DFT results

Q: What does PBEsol give for oxygen replacing fluorine (O_F) in CuRhF6 (P-31c, trigonal) (2.78% O)?
A: The computed energy gap between occupied and unoccupied states is 0.000 eV.

Task: estimate the PBEsol result for Ru substituting for Sn in kesterite Cu2ZnSnSe4 (I-4) (1 in 4).
Answer: computed energy gap between occupied and unoccupied states 0.028 eV

Task: estimate the LDA result for molybdenum replacing gallium (Mo_Ga) in chalcopyrite silver gallium sulfide (I-42d, tetragonal) (1 in 10).
Answer: computed energy gap between occupied and unoccupied states 0.000 eV

Q: What does HSE06 give for Cd2AlBiO6 (R3, rhombohedral)?
A: The computed energy gap between occupied and unoccupied states is 2.326 eV.